Simulation summary

GaSb–CdS1−xTex (x = 0.3125) heterointerface on InAs(110) by HSE06+SOC (remark: this method failed a lab check: barrier for electrons) => conduction band offset ΔE_c (positive if lower in GaSb) -0.606 eV